1. shorted metal-ferroelectric-metal structure of Pca2_1 Hf₀.₅Zr₀.₅O₂(001) with W(110) as top and bottom electrodes, 8 cation planes thick, ordered alloy, bcc W strained to fit the film, abrupt single-domain model, polarization counted from cubic fluorite, with La in place of all the outermost cations and 1/2 O removed for each outermost cation at its top interface, polarized away from the top interface, at the interface that the polarization points toward: r²SCAN+rVV10 (remark: not checked against measurements) areal density of Hf(film)–W(electrode) contacts 15.1 per nm², smallest interatomic separation between film-side Hf and electrode-side W 2.86 Å, mean contact distance between the film's hafnium and the electrode's tungsten atoms 3.32 Å